Calculated properties

| Crystal | Space group | Case | Method | Remark | Lu 4d BE shift referenced to the lutetium-on-hafnium defect with charge -1 [eV] |
|---|---|---|---|---|---|
| monoclinic hafnium(IV) oxide | P21/c | O-site S paired with Hf-site Lu, charge -1, on the O site with 3 Hf at 2.04 to 2.14 Å, atom: Lu with 6 O at 2.14 to 2.33 Å and 1 S at 2.63 Å, part of the defect | HSE06 ΔSCF on r2SCAN geometries | such values missed their lab check, which had only other elements | 0.14 |